r²SCAN+rVV10 gives Zr(NEtMe)4 adsorbed on bare anatase TiO2(101) (coverage 0.52 per nm², intact) (remark: partly dissociated, with a bond stretched by over 18%) a d<sub>min</sub>(Zr_ads-O_surf) of 2.08 Å, a d<sub>min</sub>(N_ads-Ti_surf) of 2.10 Å, a largest Δr(Zr–N) upon adsorption of 0.438 Å, a largest Δr(C–N) upon adsorption of 0.051 Å and a largest Δr(C–H) upon adsorption of -0.018 Å.